Computed values

| Compound | Symmetry | Theory | Result |
|---|---|---|---|
| La2WO5 | P4/m | DFT-r2SCAN | ρ 7.37 g/cm³; decomposition energy (negative if stable) 18 meV/atom; cohesive energy E_c 6.96 eV/atom |
| AcS2 | P-1 | DFT-r2SCAN | formation energy per atom -2.15 eV/atom |
| Ca2ScOsO6 | P21/c | DFT-r2SCAN | bulk modulus 172 GPa |
| Cu5AgP2 | R3m | r2SCAN+rVV10 | theoretical band gap 0.00 eV |
| W4Ge3 | P4/nmm | DFT-r2SCAN | mean atomic volume 15.3 Å^3/atom |
| K4AgCuSiF12 | I4_1md | r2SCAN+U+rVV10 | largest altermagnetic band splitting 0.44 eV; mean altermagnetic band splitting 0.147 eV; energy gain of the most stable altermagnetic configuration over the lowest non-altermagnetic one 6.9 meV per magnetic atom |
| TiTaCr | C2 | DFT-r2SCAN | mean atomic volume 16.1 Å^3/atom |
| Ti2MnIr | Fm-3m | DFT-r2SCAN | mean atomic volume 13.9 Å^3/atom |